First-principles data

Ti at the Σ13 (431)[-111] symmetric tilt grain boundary in bcc Mo, substituting on the most compressed Mo site, one solute atom per 1.01 nm² by DFT-r2SCAN (remark: this method missed its lab check) => segregation energy relative to a substitutional site in bulk Mo (negative = favorable segregation) 0.38 eV